formula	space group	case	method	remark	result
Ti3Mo3Al2C4	#164	P = 4 GPa	r2SCAN	doubtful: the average over energy may be far from the value at the Fermi level itself, and can even change the other way	density of states within about 0.4 eV of the Fermi level 0.419 states/eV per atom
TiWMo2Se6Te2	#8	-	optB88-vdW	doubtful: it includes the strain energy of another functional's geometry	formation energy -0.51 eV/atom
CrPS3	C2/m	-	HSE06	-	calculated band gap 0.00 eV
TaNb2CN2	#71	+1.5% strain along [010], no Poisson relaxation	PBE	-	density of states within about 0.2 eV of the Fermi level 0.438 states/eV per atom